Simulation summary

Task: estimate the r²SCAN+rVV10 result for a freestanding (101)-oriented ZrO₂ thin film 8 cation layers thick, cut from the ferroelectric orthorhombic Pca2_1 phase (P ∥ c, Cl⁻(ads) on the P+ face and H⁺(ads) on the P− face, 1 of each per 37 Å² cell) (remark: not checked against measurements; the bare film is only metastable).
Answer: E_ads per charge pair put on the faces of the bare film by taking up HCl (negative if favourable) -3.874 eV

Task: estimate the RPBE on PBEsol geometries result for V on Zr's site at the prismatic ⟨a⟩ edge dislocation in Zr (P63/mmc) (Burgers vector 1/3⟨11-20⟩, line along [0001], glide plane (1-100), one defect per 10.2 Å of line) (remark: the same calculation in r2SCAN missed its lab check in other metals).
Answer: binding energy to the dislocation (positive = attractive) 0.66 eV

Task: estimate the rev-vdW-DF2 on r²SCAN+rVV10 geometries result for one Ar atom in amorphous TiSi₂O₆ network (lowest-energy site in one cell, centered 3.07 Å from the nearest atom of the pristine glass, shortest contact Ar–O 3.14 Å) (remark: not checked against measurements; a learned potential made the glass).
Answer: dissolution energy (referenced to the free gas, negative if favorable) -0.22 eV

Q: What does DFT (r2SCAN) give for an O atom (bonded to 3 In and 1 Zn; 2.49 Å from the defect) at an O vacancy (charge 0; the missing O was bonded to 4 In; nearest metals In at 1.7 Å, In at 2.1 Å, In at 2.1 Å, In at 2.3 Å and Ga at 3.3 Å) in amorphous 3:2:1 indium-gallium-zinc oxide (remark: not checked against measurements; a learned potential made the glass; with the core hole its sign may differ)?
A: The initial-state ΔBE(O 1s) vs. the O mean in the defect-free film is 0.31 eV and the change in the atom's initial-state O 1s binding energy on introducing the defect is 0.51 eV.